compound  space group  case  theory  result
BaCu2O2  I4_1/amd  -1.5% biaxial strain in the (100) plane  DFT-r2SCAN  conduction-band effective mass 0.36 m_e
As5In6P  Cm  -3% biaxial strain in the (100) plane  DFT-r2SCAN  strain energy 13.70 meV/atom; mean in-plane stress (negative in compression) -2.693 GPa